## Ti6Ni7Al16(100) (space group Fm-3m, no. 225), spin-paired calculation
DFT-r2SCAN results
surface energy: 2.12 J/m2

## La12Ga20O47Te(01-1) (space group P1, no. 1)
DFT-r2SCAN results
surface energy: 1.01 J/m2

## MgBeO2 (space group Pna21), (320) surface
DFT-r2SCAN results
surface energy: 1.37 J/m2

## Ga8SbAs7(111) (space group F-43m, no. 216)
DFT-r2SCAN results
remark: may be polar
surface energy: 0.99 J/m2

## NaTi5Te10(01-1) (space group P-1, no. 2)
r2SCAN+rVV10 results
surface energy: 0.20 J/m2

## BeGeAs2 (space group I-42d), (102) surface
DFT-r2SCAN results
surface energy: 0.97 J/m2

## AgCuZnSnTe4 (space group I-4), (101) surface
r2SCAN+rVV10 results
surface energy: 0.49 J/m2

## TaNb2Be9 (space group R-3m), (02-21) surface
DFT-r2SCAN results
surface energy: 2.93 J/m2

## Ta11RuSi24(021) (space group C2, no. 5)
DFT-PBEsol results
surface energy: 2.37 J/m2

## MnIr2(201) (space group Cm, no. 8)
DFT-r2SCAN results
surface energy: 2.46 J/m2

## RhBiSb (space group P21/c), (010) surface
RPBE results
surface energy: 0.62 J/m2

## LaRh3Ga2(21-30) (space group P6/mmm, no. 191)
DFT-r2SCAN results
surface energy: 1.67 J/m2

## Zr2Ni3Si(11-21) (space group P6_3/mmc, no. 194), spin-paired calculation
DFT-PBEsol results
surface energy: 2.32 J/m2

## scandium digermanide(061) (space group Cmcm, no. 63)
DFT-PBEsol results
surface energy: 1.21 J/m2

## La3Al2Sn2 (space group Immm), (001) surface
DFT-PBEsol results
surface energy: 0.61 J/m2

## Sr3Sn5(101) (space group Cmcm, no. 63)
DFT-r2SCAN results
surface energy: 0.52 J/m2

## Hf2CuAs (space group P21/m), (10-1) surface
DFT-r2SCAN results
surface energy: 1.44 J/m2

## Ta2Pd9Ag(001) (space group I4/mmm, no. 139)
DFT-r2SCAN results
surface energy: 1.37 J/m2

## ScMg5(151) (space group Cmmm, no. 65)
DFT-r2SCAN results
surface energy: 0.89 J/m2

## Hf2TiN2(130) (space group Immm, no. 71)
DFT-r2SCAN results
surface energy: 1.65 J/m2

## Y16Rh15In(311) (space group Fm-3m, no. 225)
DFT-r2SCAN results
surface energy: 1.44 J/m2

## GdPd5 (space group Cmmm), (010) surface
DFT-r2SCAN results
surface energy: 1.56 J/m2

## Zn2GeSiP4(211) (space group I-4, no. 82)
DFT-r2SCAN results
surface energy: 1.02 J/m2

## ErPtSi(301) (space group Pnma, no. 62)
DFT-r2SCAN results
surface energy: 1.67 J/m2

## Y2NiRh4B4(011) (space group Fmmm, no. 69), spin-paired calculation
DFT-r2SCAN results
surface energy: 1.92 J/m2

## ScRu2Sb(210) (space group Fm-3m, no. 225)
r2SCAN+rVV10 results
surface energy: 2.45 J/m2

## Hf3Pd3Al2(100) (space group C2/m, no. 12)
DFT-r2SCAN results
surface energy: 1.71 J/m2

## PSe(001) (space group P2_1/c, no. 14)
r2SCAN+rVV10 results
surface energy: 0.14 J/m2

## ZnSc2Se4(100) (space group Fd-3m, no. 227)
DFT-r2SCAN results
surface energy: 0.57 J/m2

## orthorhombic dichromium boride(010)
DFT-r2SCAN results
surface energy: 3.12 J/m2

## Ba2MgB6O12(10-14) (space group R-3, no. 148)
DFT-r2SCAN results
surface energy: 0.61 J/m2

## ZnZr6N4 (space group Cmcm), (001) surface
DFT-r2SCAN results
surface energy: 2.04 J/m2